Crystal; Case; Theory; Remark; Activation energy of the defect's diffusivity (charge +1, 100 to 400 °C) [eV]; Log10 of the diffusivity's Arrhenius prefactor in cm²/s (charge +1, 100 to 400 °C)
hydrogen interstitial (H_i) in amorphous Ga-Zn oxide with Ga:Zn = 1:2; model 4 (156 atoms/cell); HISS + transition-state theory with r2SCAN prefactors; "a learned potential made the glass; the activation energy is too high, to judge by measurements"; 1.49; -1.3